Computed values

| compound | space group | case | theory | surface formation energy [J/m2] |
|---|---|---|---|---|
| Li2Ta2TeO9 | R3c, #161 | (01-18) surface | r2SCAN | 1.30 |
| GaSnAsO6 | P312, #149 | (11-22) surface | r2SCAN | 1.41 |